Simulation summary

We ran r²SCAN on a Ge dopant on a Si site adjacent to interstitial Cu in quartz (silica) (P3221) (ground-state configuration in each charge state) (remark: the supercell may bias an open shell's anisotropy; not checked against measurements) and found that its minimum principal component of the elastic dipole tensor, charge state +2, Fermi level at the valence band maximum (positive for expansion) is -1.9 eV, its P2 (principal elastic dipole components ordered P1 ≤ P2 ≤ P3, positive = expansive), q = +2, EF = E_VBM is -0.6 eV and its largest elastic dipole eigenvalue at charge +2, Fermi energy at the valence-band maximum (positive if the lattice expands) is 4.6 eV.
We ran HSE06 on a Si dopant on a Hf site adjacent to a Sr dopant on a Hf site in ferroelectric orthorhombic hafnium oxide (ground-state configuration in each charge state) (remark: not checked against measurements) and found that its minimum principal component of the elastic dipole tensor, charge state -2, Fermi level at the valence band maximum (positive for expansion) is -0.3 eV, its P2 (principal elastic dipole components ordered P1 ≤ P2 ≤ P3, positive = expansive), q = -2, EF = E_VBM is 19.4 eV and its largest elastic dipole eigenvalue at charge -2, Fermi energy at the valence-band maximum (positive if the lattice expands) is 26.9 eV.
When interstitial Cr in theta-Al2O3 (C2/m) (in the lowest form on its migration path) is calculated with GGA-PBEsol (remark: a rival form or path lies close; the supercell may bias an open shell's anisotropy; not checked against measurements), the P_min (q = 0), lowest principal value of the elastic dipole tensor Pij (P > 0 for expansion) is 9.5 eV, the second-largest principal component of the elastic dipole tensor for charge state 0 (positive if the defect expands the lattice) is 23.3 eV and the highest principal component of the elastic dipole tensor, P_max (charge state 0, positive for expansion of the host) is 26.3 eV.